PBEsol on HSE06 geometries run on zinc-blende gallium arsenide in F-43m, gallium-site vacancy next to a boron atom occupying a gallium lattice site (VGa–BGa), -1 charge state, spin-1, near-Cs symmetry finished: combined contribution of all arsenic atoms to the net spin magnetisation = 1.65 electrons, combined contribution of all boron atoms to the net spin magnetisation = 0.01 electrons, combined contribution of all gallium atoms to the net spin magnetisation = 0.34 electrons